| Compound | Symmetry | Case | Method | Remark | Result |
|---|---|---|---|---|---|
| Zr2BiNaO6 | R3, no. 146 | - | DFT (r2SCAN) | - | me* 0.66 m0 |
| MgZnSe2 | P3m1 | +1.6% biaxial strain in the (0001) plane | DFT (PBEsol) | - | static εr 9.1 |
| rosiaite-type PbSb2O6 | - | +1.6% (10-10) biaxial strain | HSE06@PBE | - | calculated smallest valence-to-conduction band gap at the same k-point 3.694 eV |
| BaSrZr2O6 | Pmm2 | - | r2SCAN+rVV10 | - | me* 0.61 m0 |
| GaInNAs | P3m1, no. 156 | -1% (11-20) biaxial strain | DFT (PBEsol) | - | volume 18.6 A^3/atom |
| RuSi2 | I4/mmm | on the lattice of RuAl2 | DFT (PBEsol) | - | calculated bandgap 0.00 eV |
| ZnCd6S7 | Cm, no. 8 | - | Stillinger-Weber (force field) | - | lowest optical phonon frequency at Γ (imaginary shown as negative) 82.72 cm⁻¹ |
| Co3Ru3WTa | P4mm, no. 99 | - | MACE-MPA-0 (machine-learned potential) | - | bulk modulus B 273 GPa |
| Fe4Co | Fmmm | +1% uniaxial strain along [010] | DFT (PBE) | - | volume 11.5 A^3/atom |
| ordered LiTa0.5Nb0.5O3 | R3, no. 146 | - | DFT (r2SCAN) | doubtful: it includes the strain energy of another functional's geometry | heat of formation -2.92 eV/atom |
| RhO2 | - | two-dimensional crystal | DFT (PBE) | - | density of electronic states g(E) within roughly 0.2 eV on either side of the Fermi level 0.956 states/eV per atom |
| ordered W0.5Mo0.5O3 | Pm, no. 6 | applied [100]–[010] shear of +2.25% | rev-vdW-DF2 | - | calculated smallest valence-to-conduction band gap at the same k-point 2.295 eV |
| CuTi | Amm2, no. 38 | - | revTPSS | - | density of electronic states g(E) within roughly 0.2 eV on either side of the Fermi level 1.016 states/eV per atom |
| Ru2TiTa | P4/mmm, no. 123 | - | PW91 | - | density of electronic states g(E) within roughly 0.2 eV on either side of the Fermi level 0.836 states/eV per atom; Fermi velocity averaged over the Fermi surface 3.071 10⁵ m/s |
| ZrHfO4 | P4/mmm | - | PBE+D3(BJ)-ATM | - | heat of formation -3.44 eV/atom |
| B1 LaN | - | applied [110]–[001] shear of +4.5% | PET-OMat-S (machine-learned potential) | - | strain energy 7.949 meV atom⁻¹; tangential stress 3.024 GPa |
| orthorhombic perovskite TiBaO3 | - | under biaxial strain of -4.5% in the (010) plane, other dimensions fixed | rigid-ion Morse (force field) | doubtful | strain energy 73.53 meV atom⁻¹; average in-plane stress (tensile positive) -22.85 GPa |
| NiCoFe | Imm2, no. 44 | - | DFT-LDA | - | unit cell dimension a 2.395 Å; b lattice parameter 3.481 Å; c-axis length 7.310 Å; mass density 9.452 g/cc; mean nearest-neighbour distance 2.395 Å; shortest Co–X distance (X in the first shell) 2.395 Å |
| MoZrN2 | P-3m1, no. 164 | - | DFT-LDA | - | heat of formation -1.27 eV/atom |
| V2Nb2CN3 | Imm2, no. 44 | - | r2SCAN+rVV10 | - | volume 9.8 A^3/atom |
| ZnNiLa2O6 | R-3, no. 148 | ε_[0001] = -1.5%, uniaxial | DFT (PBEsol) | - | lowest optical phonon frequency at Γ (imaginary shown as negative) 98.23 cm⁻¹ |
| Mg3SSe2 | P3m1, no. 156 | ε_[11-20] = -0.5%, uniaxial | rev-vdW-DF2 | - | calculated smallest valence-to-conduction band gap at the same k-point 2.505 eV |
| CrCoO4 | Pnma, no. 62 | - | DFT (PBE) | doubtful: it includes the strain energy of another functional's geometry | heat of formation -1.36 eV/atom |
| NiRuGdSi2 | I-4m2, no. 119 | ε_[001] = +0.75%, uniaxial | DFT (PBE) | - | unit cell dimension a 3.977 Å; c-axis length 10.15 Å; mass density 7.724 g/cc; mean nearest-neighbour distance 2.507 Å; shortest Si–X distance (X in the first shell) 2.363 Å; maximum first-shell Si–neighbour separation r_max 2.519 Å |
| BaCa2Ti3O9 | Cmmm | - | DFT (r2SCAN) | doubtful | orientationally averaged effective hole mass (harmonic average) 1.178 m0 |
| ordered Mg0.5Cd0.25Zn0.25O | P4mm, no. 99 | - | MACE-MPA-0 (machine-learned potential) | without LO-TO splitting | ω_max(Γ) 531 cm⁻¹ |
| ReMoS3Se | - | two-dimensional crystal, ε_biax = -0.5% in plane | DFT (PBEsol) | - | density of electronic states g(E) within roughly 0.2 eV on either side of the Fermi level 0.531 states/eV per atom; strain energy 0.549 meV atom⁻¹; mean normal membrane stress (tension positive) -0.644 N/m |
| CaTi2GeO6 | Fm-3m | - | optB88-vdW | doubtful | orientationally averaged effective hole mass (harmonic average) 1.288 m0 |
| VCr2GaO6 | C2 | - | PBE+U | - | volume 10.3 A^3/atom |
| NiPtFe2 | Cmmm, no. 65 | uniaxial strain ∥ [001]: -3%, transverse dimensions constant | DFT (PBEsol) | - | magnetic moment per atom 1.61 μB per atom |
| Au3KS2 | C2/m, no. 12 | under biaxial strain of -2.25% in the (001) plane, other dimensions fixed | PBE+D3 | - | me* 0.40 m0 |
| LuRbAsI | R3m, no. 160 | pressure: 1 GPa | PBE+D3(BJ) | - | calculated smallest valence-to-conduction band gap at the same k-point 2.037 eV |